First-principles data

Formula  Symmetry  System  Method  Least direct gap by G0W0 from HSE06 [eV]  Excess of the least direct gap over the band gap by G0W0 from HSE06 [eV]  measured
Pb4TiO10  P-1  start: HSE06  G₀W₀@HSE06  1.61  0.00  -
Ag2SiTe2Se  Cmc21  start: HSE06  G₀W₀@HSE06  1.72  0.34  -
BaSe2S  P-421m  start: HSE06  G₀W₀@HSE06  2.68  0.10  -
rocksalt SnTe  -  start: HSE06  G₀W₀@HSE06  0.22  0.00  band gap = 0.18 eV
Sb3AsSe6  P21/m  start: HSE06  G₀W₀@HSE06  0.58  0.12  -
ordered CdSn0.5Ge0.5As2  I-4  start: HSE06  G₀W₀@HSE06  0.46  0.00  -
Ag2CuAsS4  I-4  start: HSE06  G₀W₀@HSE06  1.39  0.00  -
Ag2CdSnTe4  I-42m  start: HSE06  G₀W₀@HSE06  0.79  0.00  -
In5SnSb3Te  P1  start: HSE06  G₀W₀@HSE06  0.27  0.00  -
Hg2CdTe3  Cc  start: HSE06  G₀W₀@HSE06  0.55  0.00  -
ordered In0.25Ga0.75Sb  P-43m  start: HSE06  G₀W₀@HSE06  0.59  0.00  In0.25Ga0.75Sb (alloy, F-43m): band gap = 0.5 eV (polycrystal, 300 K, electrical and optical)
CdGaSbTe  R3m  start: HSE06  G₀W₀@HSE06  0.92  0.00  -
NbSeBr3  P2/c  start: HSE06  G₀W₀@HSE06  2.34  0.12  -
AgCuHgSnTe4  I-4  start: HSE06  G₀W₀@HSE06  0.21  0.00  -
Ag2MgGeSe4  I-4  start: HSE06  G₀W₀@HSE06  1.98  0.00  -